{"formula": "Sr3Ga2As4", "sg": "C2/c", "xc": "DFT-HSE06", "computed least direct gap [eV]": 1.46, "computed band gap with spin-orbit coupling [eV]": 1.31}
{"formula": "ZnC4H2O4·2H2O", "sg": "P2_1/c", "xc": "DFT-HSE06", "computed least direct gap [eV]": 4.13}